DFT results

According to r2SCAN with HSE06 band edges, interstitial Ru in Zn4SeS3 [P-43m] (an ordered alloy) (remark: a lower state may be missing; such peaks were too low in GaN) has a peak emission energy Eem for electron capture at charge +2 (if radiative) of 1.29 eV.
According to r2SCAN with HSE06 band edges, the Nb(Pb) defect in antiferroelectric PZO (on the 4h site with 8 O neighbours at a mean 2.73 Å) (remark: such peaks were too low in GaN) has an Eem (radiative h⁺ capture, initial charge +1) of 1.84 eV.
At the r2SCAN+rVV10 with HSE06 band edges level, interstitial B in MgZnSe2 [P-4m2] (an ordered alloy) (remark: a lower state may be missing; such peaks were too low in GaN) shows an Eem (radiative h⁺ capture, initial charge 0) of 1.10 eV.
At the r2SCAN with HSE06 band edges level, the Ba(Sn) defect in zinc orthostannate [No. 91] (remark: such peaks were too low in GaN) shows an Eem (radiative h⁺ capture, initial charge -2) of 1.49 eV.
At the r2SCAN with HSE06 band edges level, the P(Al) defect in ordered In₀.₂₅Al₀.₇₅As [No. 215] (an ordered alloy) (remark: such peaks were too low in GaN) shows an Eem (radiative h⁺ capture, initial charge 0) of 0.97 eV.
At the r2SCAN+rVV10 with HSE06 band edges level, the Bi(Ga) defect in ordered Ga₀.₅Al₀.₅Sb [No. 115] (an ordered alloy) (remark: such peaks were too low in GaN) shows a peak emission energy Eem for electron capture at charge +1 (if radiative) of 0.50 eV.
According to r2SCAN with HSE06 band edges, the Ce(Si) defect in silicon-I (remark: not converged with the cell's size; a charge may not be stable; such peaks were too low in GaN; not checked against measurements) has an Eem (radiative h⁺ capture, initial charge 0) of 0.48 eV.
According to r2SCAN+rVV10 with HSE06 band edges, the Sb(Mg) defect in ordered Mg₀.₇₅Cd₀.₂₅Te [No. 215] (an ordered alloy) (remark: such peaks were too low in GaN) has an Eem (radiative h⁺ capture, initial charge 0) of 0.93 eV.
At the r2SCAN with HSE06 band edges level, the Fe(Al) defect in ordered In₀.₅Al₀.₅P [No. 115] (remark: such peaks were too low in GaN; this method missed its lab check on levels) shows a peak emission energy Eem for electron capture at charge 0 (if radiative) of 1.01 eV.
According to r2SCAN with HSE06 band edges, the Agᵢ defect in rhombohedral LAO (remark: a lower state may be missing; such peaks were too low in GaN) has a peak emission energy Eem for electron capture at charge +2 (if radiative) of 2.49 eV.
At the r2SCAN with HSE06 band edges level, the Ta(Al) defect in ordered In₀.₂₅Al₀.₇₅P [No. 215] (an ordered alloy) (remark: such peaks were too low in GaN) shows an Eem (radiative h⁺ capture, initial charge 0) of 1.23 eV.
According to r2SCAN with HSE06 band edges, the Bi(Be) defect in wurtzite beryllia [No. 186] (remark: such peaks were too low in GaN) has an Eem (radiative h⁺ capture, initial charge 0) of 5.06 eV.